{"compound": "Sr2ZrNbO6", "space_group": "P4/mmm", "method": "SevenNet-0 (machine-learned potential)", "lowest ω_opt(Γ) (< 0 if imaginary) [cm-1]": -127.2}
{"compound": "C11b Hf2Cu", "system": "(001) plane strained biaxially by +1.6%, remaining dimensions unchanged", "method": "SevenNet-l3i5 (machine-learned potential)", "lowest ω_opt(Γ) (< 0 if imaginary) [cm-1]": 93.13}
{"compound": "ScN", "space_group": "P63mc", "system": "cell parameters taken from InN", "method": "PBE", "lowest ω_opt(Γ) (< 0 if imaginary) [cm-1]": 168.5}
{"compound": "ordered MgSe0.5S0.5", "space_group": "P63mc", "method": "PBEsol", "lowest ω_opt(Γ) (< 0 if imaginary) [cm-1]": 41.38, "orientationally averaged electronic relative permittivity εr,∞": 4.440, "n_avg (long-wavelength limit, mean over directions)": 2.107, "refractive index difference ne − no": 0.017}
{"compound": "YPbPS", "space_group": "P4/mmm", "system": "+1.2% biaxial strain in the (001) plane", "method": "PBE", "lowest ω_opt(Γ) (< 0 if imaginary) [cm-1]": 57.89}
{"compound": "AuZn3", "space_group": "Pm-3m", "method": "PET-OMAD-S (machine-learned potential)", "lowest ω_opt(Γ) (< 0 if imaginary) [cm-1]": 85.54}
{"compound": "wurtzite GaSb", "space_group": "P63mc", "system": "[1-100]–[11-20] shear strain: +2.25%", "method": "PBEsol", "lowest ω_opt(Γ) (< 0 if imaginary) [cm-1]": 36.11}
{"compound": "ordered Mg0.5Zn0.5Se", "space_group": "P3m1", "system": "ε = +2.25% along [0001], all other strain components zero", "method": "PBEsol", "lowest ω_opt(Γ) (< 0 if imaginary) [cm-1]": 51.12, "orientationally averaged electronic relative permittivity εr,∞": 6.012}